Computed values

| formula | system | method | remark | isotropic ¹⁷O HFCC [MHz] | b(¹⁷O) in A∥ = a + 2b [MHz] | ¹⁷O nuclear quadrupole coupling e²Qq/h [MHz] | Voronoi spin population of the atom [electrons] |
|---|---|---|---|---|---|---|---|
| α-quartz silica | N–Cu defect pair (N(O)–Cu(i)), charge -1, spin 1/2, about C1 symmetry, nucleus: O with 2 Si at 1.60 to 1.71 Å, 2.74 Å from the atom with the most spin | PBEsol on HSE06 geometries | this charge is never the stable one | -79.2 | -19.9 | -4.30 | 0.130 |